First-principles data

| formula | symmetry | method | electron effective mass m* [mₑ] |
|---|---|---|---|
| monoclinic Cs2LiGaH4F2 | C2/m | PBE+D4 | 0.60 |